r2SCAN+D4 gives PCl7 (P-421m) a magnetic moment of 0.00 μB/atom.